Calculated properties

r2SCAN+SOC predicts that Cd substituting for Ti in L12 TiPt3 [Pm-3m] (1 in 8) (remark: doubtful) has a substitutional energy of 1.6 eV.

r2SCAN+rVV10 predicts that a neutral Mo vacancy defect in MoPt2 [Cmcm] (36-atom host supercell, Pt-rich regime) has a formation enthalpy of 2.0 eV.

HSE06 gives YIrSi3 (100) [I4mm] (d_slab = 8.3 Å) (remark: doubtful: it includes the strain energy of another functional's geometry) a surface energy of 1.4 J m⁻².

GGA-PBEsol gives a neutral Te vacancy (next to 2 Cd and 2 Hg) in Cd3HgTe4 [Pmm2] (32-atom cell, from the pure elements) a formation enthalpy of 1.9 eV.